First-principles data

amorphous InGaZnO$_4$, O atom (bonded to 1 In, 1 Ga and 1 Zn; 2.65 Å from the defect) at an O vacancy holding two H (charge +2; as one H on metal and a hydroxyl; the missing O was bonded to 2 Ga and 1 Zn; nearest metals Ga at 2.0 Å, Zn at 2.1 Å, Ga at 2.5 Å, Ga at 3.1 Å and In at 3.4 Å) | LAK on r2SCAN geometries (remark: such values missed their lab check; a learned potential made the glass) | quadrupole coupling C_Q of ¹⁷O: 4.48 MHz